We ran dielectric-dependent r2SCAN hybrid on r2SCAN geometries on Te_P substitutional defect at a 90° Shockley partial with P core in InP (space group #216) (Burgers vector 1/6⟨112⟩, line along ⟨110⟩, glide plane (111), core structure: glide set, with the double-period reconstruction, one defect per 16.7 Å of line) (remark: the same calculation in r2SCAN missed its lab check in Si; only the best place tried, as it's hardly bound or is repelled; includes the potential of a charged line, which depends on the cell) and found that its dislocation binding energy of the defect with charge +1, positive if attractive is -0.01 eV.